Calculated properties

At the B3LYP-D4/C-PCM with no outer waters level, [Pt(C$_{2}$H$_{4}$NO$_{2}$)(OH)(H$_{2}$O)] in water (square planar, singlet, ligand bound by 1 amine N and 1 carboxyl O; ligand, in any protonation state: glycinate) shows an O–H bond length for the most positively charged H of 0.974 angstrom, a zero point energy E$_{ZP}$ of 287.7 kJ mol⁻¹ and a coordination number of Pt of 4. According to B3LYP-D4/C-PCM with no outer waters, aqueous [MoO3(C6H5O3)(OH)]²⁻ (distorted octahedral, singlet, ligand bound by 1 carbonyl O and 1 phenolic O; ligand, in any protonation state: maltolate) has an O–H bond length for the most positively charged H of 0.967 angstrom, a zero point energy E$_{ZP}$ of 323.2 kJ mol⁻¹ and a coordination number of Mo of 6. At the B3LYP-D4/C-PCM with no outer waters level, [Ce(C$_{2}$O$_{4}$)$_{2}$(OH)(H$_{2}$O)$_{2}$]²⁻ in aqueous solution (distorted capped trigonal prismatic, doublet, ligand bound by 4 carboxyl O; ligand, in any protonation state: oxalate) shows an O–H bond length for the most positively charged H of 0.971 angstrom, a zero point energy E$_{ZP}$ of 285.0 kJ mol⁻¹ and a coordination number of Ce of 7. At the B3LYP-D4/C-PCM with no outer waters level, [ReO$_{3}$(C$_{4}$H$_{5}$O$_{6}$)(H$_{2}$O)] in water (distorted octahedral, singlet, ligand bound by 1 alcohol O and 1 carboxyl O, protonated at alcohol O and carboxyl O ×2; ligand, in any protonation state: L-tartrate) shows an O–H bond length for the most positively charged H of 0.979 angstrom, a zero point energy E$_{ZP}$ of 368.4 kJ mol⁻¹ and a coordination number of Re of 6. At the B3LYP-D4/C-PCM with no outer waters level, [WO$_{3}$(C$_{9}$H$_{6}$NO)(OH)]²⁻ in aqueous solution (distorted octahedral, singlet, ligand bound by 1 phenolic O and 1 ring N; ligand, in any protonation state: 8-hydroxyquinolinate) shows an O–H bond length for the most positively charged H of 0.967 angstrom, a zero point energy E$_{ZP}$ of 397.6 kJ mol⁻¹ and a coordination number of W of 6. According to B3LYP-D4/C-PCM with no outer waters, the aqueous [Pt(C$_{2}$H$_{7}$NO)$_{2}$]²⁺ ion (square planar, singlet, ligand bound by 2 alcohol OH and 2 amine N, protonated at coordinated alcohol O ×2; ligand, in any protonation state: ethanolamine) has an O–H bond length for the most positively charged H of 0.974 angstrom, a zero point energy E$_{ZP}$ of 542.9 kJ mol⁻¹ and a coordination number of Pt of 4.